[rev-vdW-DF2] WMoO6 (Amm2), sheet, 1 layer (remark: doubtful): ionization potential = 8.89 eV